Simulation summary

HSE06 on r²SCAN geometries (VASP) run on SiC (carborundum) [P63mc], P substituting for Si at the (0001) stacking fault, (4,1) in Zhdanov notation,, 4H, Zhdanov sequence running toward the Si face, q = +1, with respect to the same defect at the bulk cubic site on the polar fault's low-energy side (remark: not checked against measurements; uncertain by about 0.005 eV from the potential step across the fault) finished: site energy (0.3 Å from the fault's middle towards the cation face, in cubic stacking) = 0.103 eV, site energy (2.2 Å from the fault's middle towards the anion face, in cubic stacking) = 0.035 eV, site energy (4.7 Å from the fault's middle towards the anion face, in cubic stacking) = -0.004 eV
HSE06 on r²SCAN geometries run on single interstitial Cu atom in a-TeO2, q = -1, EF = Eg/2 above the VBM, average of the lowest-energy sites of all cells (remark: not checked against measurements; a learned potential made the glass) finished: solution energy (against a free Cu atom) = -2.00 eV
optB88-vdW//rev-vdW-DF2 run on MoO2Br2_ads + Si(CH3)3_ads → MoO2Br_ads + SiBr(CH3)3_ads over Mo(110) (remark: this method puts whole depositions too far uphill) finished: reaction energy (each species adsorbed separately) = 1.36 eV
HSE06-D3(BJ)//r²SCAN+rVV10 run on amorphous SiO2 with 4.1×10¹⁴ OH/cm², reaction O-[C3H9Si]* + CoCp2 → O-Co(C5H5)* + [C3H9Si]C5H5 (CoCp2 = bis(cyclopentadienyl)cobalt) at a full inhibitor layer of (dimethylamino)trimethylsilane (bound by SiMe3(NMe2) + H* → SiC3H9* + C2H7N; 2.8 per nm²), less one molecule per cell,, in-plane cell area 1.45 nm² (remark: not checked against measurements; a structure isn't fully relaxed; from a constrained structure, not a true saddle; one patch of a glass that a learned potential made; the slab has a lower form) finished: transition-state energy (relative to the separated reactants) = 2.82 eV, activation barrier (from the adsorbed state) = 3.59 eV
DFT-HSE06 run on monoclinic hafnium(IV) oxide [P21/c], Ru incorporated on the Hf sublattice, spin magnetic moments of 2 and 1 μB in charge states 0 and -1, respectively (remark: such values missed their lab check) finished: emission width at 0 K (electron capture at charge 0) = 0.53 eV
HISS run on O vacancy near the Al2O3/4H-SiC(0001) interface, 4.8 Å from the Si-face 4H-SiC (0001) interface (interface 1) into the amorphous Al2O3, bonded to 4 Al (remark: one site in one model; a metastable level in HSE06; a lower structure may be missing; the same calculation in HSE06 missed its lab check) finished: transition level above valence band of 4H-SiC (+2/+1) = 2.23 eV
HISS run on amorphous indium zinc oxide (In:Zn = 1:2 in atomic ratio) with interstitial chlorine, electron chemical potential at the CBM, ½Cl2 as the reservoir (remark: a learned potential made the glass; not checked against measurements) finished: standard deviation over sites of the formation energy (charge -1) = 0.28 eV
r²SCAN+rVV10 run on organosilicate glass (SiCOH) with CH2 as a quarter of its bridges (modelled as Si32C16O48H32), reaction Si-O + HBr → Si-Br + H-O of one molecule with one Si-O bond, at one 1.62 Å bond picked as typical, with the attacked Si bonded to 4 O, and the leaving O to 2 Si at an angle of 136° to the bond, at the transition state (remark: the glass is a bond-switching model; the attacked bond doesn't fully break) finished: imaginary wavenumber with the rest of the glass held still = 50 cm-1, distance from the attacked Si to the leaving O = 1.81 Å, distance from the attacked Si to the molecule's Br = 2.71 Å, distance from the molecule's Br to the transferred H = 2.44 Å, distance from the leaving O to the transferred H = 0.98 Å
r²SCAN+rVV10 run on hydrogenated silicon nitride glass (SiN:H, H atomic fraction 20%) represented by Si44N62H26, one CH4 molecule, at one cell's bottleneck, in a ring of 6 Si and 6 N atoms, centred 1.58 Å from the nearest atom of the undisturbed glass, closest contact H to H 1.75 Å, at the transition state (remark: the glass is a bond-switching model) finished: Bader charge of the molecule = -0.07 e, longest bond length in the molecule = 1.109 Å, largest displacement of an atom of the glass = 2.87 Å, strain energy of the glass = 1.85 eV, strain energy that stays once the gas is removed = 0.22 eV
rev-vdW-DF2//r²SCAN+rVV10 run on pristine Ru(0001), reaction [C2H2N3]H* + HfCl4 → [C2H2N3]HfCl3* + HCl at a full inhibitor layer of 1,2,4-triazole (bound by triazole → C2H3N3*; 3.8 per nm²), in-plane cell area 1.57 nm² (remark: not checked against measurements; from a constrained structure, not a true saddle; the true top may be higher) finished: transition-state energy (relative to the separated reactants) = -0.57 eV, activation barrier (from the adsorbed state) = 1.59 eV
ωB97M-V/SMD//B3LYP-D4 run on wet-etch step in which aqueous H2O2 breaks the Ge-O bond of the GeO2 cluster model GeCl(OH)2-OGeH3 while keeping its own O-O bond, associative attack at 1 molar etchant, with 3 more water molecules included explicitly (remark: this method missed its lab check) finished: electronic energy of the product complex relative to the separated reactants = -19.2 kJ/mol
DFT (LDA) run on Y,Sc-codoped m-Hf0.5Zr0.5O2 (P21/c), 3.12% Y and 3.12% Sc per cation site, compensating V_O on 1.56% of O sites, relaxed lattice parameters and positions (zero stress), one Hf15Zr15YScO63 SQS, no configurational averaging finished: mean static permittivity (at fixed strain) = 18.1, lowest principal static permittivity (at fixed strain) = 15.1, middle principal static permittivity (at fixed strain) = 18.8, highest principal static permittivity (at fixed strain) = 20.5
r²SCAN molecular dynamics run on HCl-modified H-Si(111) (originally one H on each top Si, 5.2 HCl/nm² added), recoil ejection of Cl from the surface, 1.15 nm² slab at 0 K, outermost Cl with 1 bond to substrate Si, launched at 6.204 eV along the outward normal, single run finished: gain in potential energy (at 9.27 fs) = 0.92 eV, gain in potential energy (at 20.02 fs) = 2.15 eV, gain in potential energy (at 32.65 fs) = 3.16 eV, gain in potential energy (at 45.85 fs) = 3.90 eV, gain in potential energy (at 63.45 fs) = 4.34 eV, gain in potential energy (at 83.25 fs) = 4.40 eV
r²SCAN+rVV10 run on wurtzite-type Al0.67Sc0.33N with lutetium substituted on 12.5% of the cation sites, stress-free, one Al26Sc16Lu6N48 SQS, most favourable unconstrained ferroelectric reversal path identified in a cell of 48 f.u. (remark: not checked against measurements) finished: switching barrier = 51.5 meV per formula unit
LDA on r²SCAN+rVV10 geometries run on substrate-free ZrO2 film with a thickness of 6 cation layers, cut parallel to the (001) plane of the polar Pca21 crystal, polar axis along c, 1×2 cell, F⁻ adsorption on the positive face and F-for-O substitution on the negative face, 1 of each per 53 Å² cell (remark: not checked against measurements; includes the effect of the field from its faces' net charge) finished: excess energy per surface area (mean of both faces, relative to the crystal and free HF and H2O at 0 K) = 1.489 J/m², energy relative to the bulk monoclinic (P21/c) phase and free HF and H2O at 0 K = 453.5 meV per cation
r²SCAN+rVV10 run on α-Al2O3(0001) (hydroxylated, bridging OH: 15.3 nm⁻²), band of the rock of CH3 bonded to C (the lower in wavenumber of 2 such; 2 modes per cell) at the reacting site after the step O-H* + Hf(MeCp)2Me(OMe) → O-Hf(MeCp)2(OMe)* + CH4, 1.4 nm² per periodic cell (remark: not checked against measurements; the product may have lower forms) finished: infrared intensity (per cell, field normal to the surface) = 0.3 km/mol
HSE06 on r²SCAN+rVV10 geometries run on titanium-doped ZrO2 in the polar Pca2_1 phase, Ti on 12.5% of cation sites, no applied stress, Zr28Ti4O64 quasirandom supercell (one configuration), homogeneous reversal via polar-spacer layer interchange (remark: not checked against measurements; the band's highest image may be no saddle; may be too low, as this method's own top may lie elsewhere; another path to the same state is lower) finished: switching barrier = 1.2 meV per formula unit
harmonic transition-state theory on r²SCAN+rVV10//rev-vdW-DF2 run on reaction Ir(acac)(CO)2* → Ir(CH3C(O)CHC(CH2)O)(CO)2* + H* on Si-terminated IrSi(011) (axes b < a < c), acac: acetylacetonate (remark: the same calculation in rev-vdW-DF2 missed its lab check on barriers; a bond is so stretched that an adsorbate may be little more than its pieces) finished: log10 of the backward rate constant in s⁻¹ (300 °C, per site at unit coverages) = 4.7
r²SCAN+rVV10 run on amorphous InGaZnO4 with 6.9 OH per nm², reaction O-H* + SnMe4 → O-SnMe3* + CH4 (first ligand exchange), 1.16 nm² cell (remark: one patch of a glass that a learned potential made) finished: length of the new Sn-O bond in the product = 2.05 Å
r²SCAN on r²SCAN+rVV10 geometries run on bare Cu(111), Ru atom (bonded to 4 O, and to Cu of the surface) of intact adsorbed RuO4, coverage 1.14 per nm² finished: Bader charge of Ru (ground state) = 1.68 e, Bader charge of Ru (with the core hole, counting its charge) = 1.27 e, adsorbate's gain of Bader electrons with the core hole (which overstates the charge transfer) = 1.05
ωB97M-V//ωB97X-D3(BJ) run on removal of H2O from gaseous NbF5(OH2) to leave NbF5 (remark: not checked against measurements) finished: bond dissociation energy at 0 K = 0.81 eV
transition-state theory on RPBE with rev-vdW-DF2's prefactor run on isolated Ag adatom on clean β-Mo2N(001) (remark: the same calculation in r2SCAN+rVV10 missed its lab check on barriers) finished: rate per path of hopping in the easiest direction (25 °C) = 350 s⁻¹, rate per path of hopping in the easiest direction (100 °C) = 40000 s⁻¹, rate per path of hopping in the easiest direction (250 °C) = 8.8e+06 s⁻¹, rate per path of hopping in the easiest direction (400 °C) = 1.7e+08 s⁻¹
HISS run on an interstitial O2 molecule in amorphous In-Ga-Zn oxide (In:Ga:Zn = 3:1:2) (remark: a learned potential made the glass; not checked against measurements, and a related check on crystals missed) finished: standard deviation over sites beside voids of the effective correlation energy U = 0.73 eV
LAK on r²SCAN geometries run on amorphous In-Ga oxide (In:Ga = 1:1), In atom (bonded to 7 O at 2.09 to 2.53 Å), defect-free, quenched sample 4 (remark: such values missed their lab check, which had only other elements; a learned potential made the glass) finished: quadrupole coupling C_Q of ¹¹⁵In = -184 MHz
optB88-vdW//rev-vdW-DF2 run on reaction CuI* + H* → Cu* + HI* on Al-terminated θ-CuAl2(001) (remark: the same calculation in rev-vdW-DF2 missed its lab check; a lower path, on which other bonds change too, may exist; only an estimate, as no saddle converged) finished: activation barrier from the separately adsorbed reactants = 1.87 eV
B2GP-PLYP-D3(BJ)//ωB97X-D3(BJ) run on the gas-phase dissociation Ta(NEt)H3 → TaH3 + NEt (remark: not checked against measurements) finished: bond dissociation energy at 0 K = 6.88 eV
r²SCAN+rVV10 run on polar orthorhombic (Pca21) HfO2 with Mg on 3.12% of the cation sites and compensating vacancies on 1.56% of the O sites, (111) film at +1% biaxial strain, one quasi-random Hf31MgO63 cell, single domain, axis 1 the long one and 3 along the polarization as counted from fluorite (remark: not checked against measurements) finished: piezoelectric constant d33,f of a clamped film (along its normal) = -1.00 pm/V
DD-r²SCAN + one-dimensional multiphonon theory with HSE06 coupling run on Ge (germanium), Ag substitutional, spin magnetic moments of 1 and 2 μB in charge states 0 and -1, respectively (remark: the spin is unsure; from an extrapolated curve; other routes probably dominate; such values missed their lab check badly, and real capture can be far faster) finished: direct multiphonon capture cross-section at 300 K (hole capture at charge -1) = 5.4e-17 cm²
collision-limit rate theory on ωB97M-V//ωB97X-D3(BJ) run on MoOF4 + Al(CH3)2Cl → MoOClF3 + Al(CH3)2F (gas-phase ligand exchange) (remark: not checked against measurements; no saddle was found, and the real rate may be far lower) finished: log10 of an upper bound on the rate constant in cm³ molecule⁻¹ s⁻¹ (100 °C, high-pressure limit) = -9.6, log10 of an upper bound on the rate constant in cm³ molecule⁻¹ s⁻¹ (200 °C, high-pressure limit) = -9.6, log10 of an upper bound on the rate constant in cm³ molecule⁻¹ s⁻¹ (300 °C, high-pressure limit) = -9.5, log10 of an upper bound on the rate constant in cm³ molecule⁻¹ s⁻¹ (400 °C, high-pressure limit) = -9.5
B3LYP-D4/C-PCM with 12 explicit outer waters run on aqueous [Ba(OH)2(H2O)5] complex, capped trigonal prismatic, singlet finished: mean bond length from Ba to hydroxide = 2.705 Å, mean bond length from Ba to water = 2.881 Å, number of hydrogen bonds donated to the outer waters = 8, number of hydrogen bonds accepted from the outer waters = 6
DD-PBE0 run on interstitial hydrogen in amorphous indium gallium zinc oxide (In:Ga:Zn = 2:1:1), sample #1, 171 atoms (remark: a learned potential made the glass; not checked against measurements) finished: transition level below conduction band (+1/-1, between each charge's most stable site, counting only the hydride at -1) = -0.55 eV, transition level below conduction band (+1/-1, between each charge's most stable site) = -0.22 eV
ωB97M-V/C-PCM//B3LYP-D4 run on the aqueous oxidation of the Si-Si bond of SiH2(OH)-Si(GeH3)3 (a cluster model of SiGe) by H2O2, 3 further explicit waters, etchant at 1 mol/L, multistep oxidation (remark: this method missed its lab check; the change with temperature is unreliable) finished: log10 of the Eyring rate per bond in s⁻¹ (80 °C, 1 mol/L of etchant) = -2.6